crystal  symmetry  case  functional  remark  result
amorphous multicomponent oxide with In, Ga and Zn cations in a mole ratio of 2:1:1  -  O atom (neighbours Zn at 1.91 Å (which has 3 O), Zn at 1.97 Å (4 O), In at 2.15 Å (5 O), Zn at 2.19 Å (5 O)), defect-free, quenched sample 7, 1 eV broadening, energy scale calibrated to ZnO's measured peak  r2SCAN with half a core hole  such values missed their lab check; a learned potential made the glass  photon energy at which the O K-edge absorption cross section first reaches 0.25 Mb 531.95 eV; O K-edge XAS centroid (528–548 eV) 538.51 eV; photon energy of the 1st of 3 absorption maxima at the oxygen K edge 534.8 eV; E$_{peak}$ (O K-edge XAS, 2nd of 3 peaks) 537.6 eV; oxygen K-edge NEXAFS peak position (3rd peak out of 3) 541.8 eV
amorphous SrTiO3  -  reaction Sr-O + NH3 → Sr-NH2 + H-O of one molecule with one Sr-O bond, at one 2.5 Å bond picked as typical, with the attacked Sr bonded to 8 O, and the leaving O to 1 Ti and 4 Sr at angles of 87°, 95°, 104° and 105° to the bond, with the molecule beside it, before it reacts  r2SCAN+rVV10  a learned potential made the glass; other bonds change too  distance between the attacked Sr and the leaving O 2.50 Å; interatomic distance from the attacked Sr center to the N of the reacting molecule 5.50 Å; N(molecule)–H(transferred) distance 1.03 Å; leaving O–transferred H separation 4.86 Å
V_O defect in the interface region of HfSiO$_{4}$ on Si(001)  -  7.1 Å into the amorphous HfSiO4 from interface 1, the upper (001) face of Si against HfSiO4, at a site bonded to 2 Hf + 1 Si  HSE06 hybrid DFT  one site in one model; this method missed its lab check  isotropic Si-29 hyperfine coupling constant of the atom with the largest spin density, charge state +1 -704.4 MHz
4H-SiC  -  substitutional Rh on the Si site (Rh$_{Si}$), 4H polytype, charge -1, spin 1, on the hexagonal site of Si, about Cs symmetry, nucleus: C with 4 Si at 1.87 to 1.89 Å, 4.77 Å from the atom with the most spin, mean of 2 alike  r2SCAN on HSE06 geometries  the ground state is unsure  net spin within the atom's Voronoi cell 0.017 electrons
non-crystalline Ga-Zn oxide of metal composition Ga:Zn = 1:5  -  Zn atom (with a share of the trapped electrons; neighbours O at 2.01, 2.07 and 2.16 Å; nearest metal Zn at 2.44 Å; 1.72 Å from the defect) at an O vacancy (charge 0; the missing O was bonded to 4 Zn; nearest metals Zn at 1.5 Å, Zn at 1.7 Å, Zn at 2.4 Å, Zn at 2.9 Å and Zn at 3.0 Å)  r2SCAN meta-GGA  a learned potential made the glass; includes a lasting rearrangement of the glass  s-electron gain inside the atomic sphere vs. the same atom with no defect 0.09
amorphous In-Ga-Zn oxide (In:Ga:Zn = 2:1:3)  -  In atom (bonded to 5 O; to 4 O without the defect; 2.11 Å from the defect) at an O vacancy (charge +2; the missing O was bonded to 3 In and 1 Zn; nearest metals In at 2.1 Å, In at 2.4 Å, In at 2.7 Å, Zn at 2.8 Å and Zn at 3.4 Å)  r2SCAN meta-GGA  not checked against measurements; a learned potential made the glass; includes a lasting rearrangement of the glass; without the cell's charged background, about 0.2 eV higher per unit of positive charge; with the core hole its sign may differ  initial-state chemical shift of the In 1s binding energy from its mean in the defect-free film 0.83 eV; initial-state indium 1s core-electron binding energy minus that of the same atom without the defect 0.09 eV
antipolar orthorhombic (Pbca) Hf0.25Zr0.75O2 with Ti on 3.12% of the cation sites  -  stress-free, one quasi-random Zr24Hf7TiO64 cell  r2SCAN+rVV10  not checked against measurements  pseudocubic lattice parameter, shortest axis 5.013 Å; intermediate edge length of the pseudocubic cell 5.068 Å; longest cell edge in the pseudocubic setting 5.242 Å
OsAl  Pm$\bar{3}$m, no. 221  Hf diffusion by exchange with a vacancy, on Al's site, paired with a vacancy of Al  RPBE on r2SCAN geometries  the same calculation in r2SCAN missed its lab check  diffusion activation energy at constant vacancy concentration 3.81 eV
reaction Ru(cymene)(chd)* → Ru(cymene)* + chd* on Ru(0001) precovered with 7.5 O per nm²  -  1.59 nm² cell, chd: 1,3-cyclohexadiene, cymene: p-cymene  optB88-vdW//rev-vdW-DF2  the same calculation in rev-vdW-DF2 missed its lab check on clean surfaces' barriers; the path may rise further; only an estimate, as no saddle converged  apparent activation energy relative to the gas-phase reactant -0.68 eV
amorphous gallium zinc oxide (1:1 Ga:Zn) with one O replaced by N  -  at an O site originally bonded to Ga at 1.85 Å, Ga at 1.89 Å, Zn at 1.97 Å  r2SCAN meta-GGA  a learned potential made the glass; not checked against measurements, and a related check on crystals missed; a single hole may be bound too weakly; one site in one model; includes a lasting rearrangement of the glass  acceptor level (-/0) below E$_{c}$ 1.28 eV; acceptor level (-/0) above E$_{v}$ 0.33 eV
amorphous SiO2 with 4.1 F per nm²  -  ligand transfer F* + Zn(CH3)2 → CH3* + ZnF(CH3), which hands CH3 to a top Si atom (originally bonded to 3 O and 1 F), 1.45 nm² cell  transition-state theory on RPBE//r2SCAN+rVV10  r2SCAN+rVV10 missed its lab check on barriers; one patch of a glass that a learned potential made; the surface is metastable, as it has a lower form  log10 of the rate per empty site in s⁻¹ for gas-phase reactant at 1 Torr crossing the barrier at 150 °C -20.5; log10 of the rate per empty site in s⁻¹ for gas-phase reactant at 1 Torr crossing the barrier at 250 °C -16.3; log10 of the rate per empty site in s⁻¹ for gas-phase reactant at 1 Torr crossing the barrier at 350 °C -13.4
monoclinic HfO$_{2}$  P2$_{1}$/c, no. 14  complex formed by substitutional Lu on the Hf site and substitutional F on the O site (Lu$_{Hf}$–F$_{O}$), in its lowest form at each charge  DD-r2SCAN  not checked against measurements  trace of the relaxation volume tensor for q = +1, E$_{F}$ at the VBM 4.2 Å³; ΔV$_{rel}$ (q = +1, E$_{F}$ = E$_{C}$) 5.5 Å³
strained H/GaN(0001) (ε$_{∥}$ = −3.0%, H-covered away from the active site)  -  reaction NH3(g) + CH3* → NH2* + CH4(g) (exchange with a surface group; the molecule's H atom bonds to the surface group's C atom, and the rest of the molecule stays on the surface) at a surface Ga atom, H on three top atoms in four, a neighbouring Ga bears H, 0.99 nm² cell  ωB97M-V//r2SCAN+rVV10  not checked against measurements  adsorption energy before reaction, E(adsorbed) − E(separated) -1.99 eV; reaction energy from separated reactants to separated products -0.83 eV; reaction energy from separated reactants to adsorbed products, before desorption -0.65 eV
reaction Ir(MeCp)* + O* → Ir* + cyclo[C(CH3)CH(O)CHCHCH]* on Ir(100)  -  -  harmonic transition-state theory on r2SCAN+rVV10//rev-vdW-DF2  the same calculation in rev-vdW-DF2 missed its lab check on barriers; the saddle is only one stage's, and another may be higher; DFT didn't follow the whole path  common logarithm of the rate constant of the forward reaction in s⁻¹ per site, at 200 °C and unit coverages -15.5; common logarithm of the rate constant of the forward reaction in s⁻¹ per site, at 300 °C and unit coverages -10.8; common logarithm of the rate constant of the forward reaction in s⁻¹ per site, at 400 °C and unit coverages -7.5; 300 °C reverse rate constant per site at unit coverages, log10(k/s⁻¹) -2.9
Si(100)-(2×1), with one Cl on each dimer atom  -  etch step Cl(g) → Cl (on its neighbour Si), with the surface's C-Si (the named bond) parted (the first reaction of Cl• near the C-Si dimer bond of (*Si)2(*SiCl)CCl; C in place of the reacting Si atom), 1.18 nm² cell  RPBE//r2SCAN+rVV10  not checked against measurements; its electronic state is in doubt; without the halogen atom's spin-orbit coupling  ΔE from the separated reactants to the product -1.45 eV
hydroxylated α-Al2O3(0001), with 5.1 terminal OH and 5.1 bridging OH per nm²  -  Cl atom (bonded to Al of the surface) of reacted BCl3 (split into BCl2 (on O) and Cl (on Al)), coverage 0.73 per nm²  r2SCAN on r2SCAN+rVV10 geometries  other products may be lower  Cl Bader charge (ground state) -0.81 e; QTAIM charge of Cl in the presence of the core hole, including the hole's charge 0.04 e; Bader electrons gained by the adsorbate upon core-hole creation (overestimates the charge transfer) 0.13